DFT results

When scheelite-type zirconium silicate is calculated with r²SCAN, the mass density is 5.15 g/cm3, the energy above the lowest-energy combination of other phases is 69 meV/atom and the crystal binding energy relative to isolated atoms is 6.95 eV atom⁻¹. As measured, ZrSiO4 (I41/a) has a density of 5.16 g/cm³ (reidite, scheelite type).

When Y2Ru2Ga (space group Immm) is calculated with r²SCAN, the mass density is 7.47 g/cm3, the energy above the lowest-energy combination of other phases is 9 meV/atom, the crystal binding energy relative to isolated atoms is 5.24 eV atom⁻¹ and the density of states at the Fermi level is 0.71 per eV per atom.

When SrCu$_{2}$As$_{2}$ (space group #139) is calculated with r²SCAN+rVV10, the mass density is 6.47 g/cm3, the energy above the lowest-energy combination of other phases is 14 meV/atom, the crystal binding energy relative to isolated atoms is 3.87 eV atom⁻¹ and the density of states at the Fermi level is 0.35 per eV per atom.

When Cu2MgSnSe4 (space group I-42m) is calculated with r²SCAN+rVV10, the mass density is 5.13 g/cm3, the energy above the lowest-energy combination of other phases is 29 meV/atom and the crystal binding energy relative to isolated atoms is 3.65 eV atom⁻¹. Experiment gives Cu2MgSnSe4 (I-42m) a density of 5.197 g/cm³ (tetragonal, X-ray density).